DFT results

crystal & symmetry & method & result & lab value \\
\hline
orthorhombic mercury monochloride & Cmcm, #63 & r2SCAN+rVV10 & crystal density 7.43 g/cm³; decomposition energy ΔE$_{d}$ (compound minus competing phases) -107 meV per atom; cohesive energy (E$_{coh}$) 1.77 eV per atom & Hg2Cl2 (I4/mmm): cohesive energy 631.21 kJ/mol (298 K); Hg2Cl2 (calomel, I4/mmm): density 7.166 g/cm³ (X-ray density) \\
orthorhombic Na$_{4}$Ca$_{4}$La$_{2}$O$_{9}$ & Cmmm, #65 & r2SCAN meta-GGA & formation energy -2.8 eV per atom & - \\
LuTa2VB8 & P6/mmm & r2SCAN meta-GGA & formation energy -0.8 eV per atom & - \\
tetragonal holmium oxide chloride & P4/nmm, #129 & DFT (PBE) & crystal density 7.05 g/cm³ & - \\